DFT results

Q: What does DFT-HSE06 give for the (11-20) surface of HfTiNi2Si2 (hafnium titanium nickel silicide) (R3m, #160) (7.9 Å film)?
A: The calculated energy band gap is 0.42 eV.

Task: estimate the DFT-HSE06 result for the intermetallic Ti3Ru2Sn3 (10-10) surface (P-62m, #189) (18.8 Å film).
Answer: calculated energy band gap 0.00 eV

Q: What does DFT-r2SCAN give for the nickel tantalate (001) surface (P42/mnm, #136) (13.5 Å film)?
A: The calculated energy band gap is 1.77 eV.

Q: What does DFT-HSE06 give for a (110) film of Ca5ZnIn4 (about 8 Å thick)?
A: The calculated energy band gap is 0.00 eV.

Task: estimate the DFT-r2SCAN result for the intermetallic VMo (110) surface (P4/nmm, #129) (10.8 Å film).
Answer: calculated energy band gap 0.00 eV

Q: What does DFT-HSE06 give for Zn8N4H3F (C222, #21)?
A: The calculated energy band gap is 1.92 eV.

Q: What does HISS give for the Ti3Zr3Ge2Si (10-10) surface (P-62m, #189) (6.1 Å film)?
A: The calculated energy band gap is 0.00 eV.

Task: estimate the DFT-HSE06 result for the intermetallic Y2CoZn (110) surface (P4/mmm, #123) (4.8 Å film).
Answer: calculated energy band gap 0.00 eV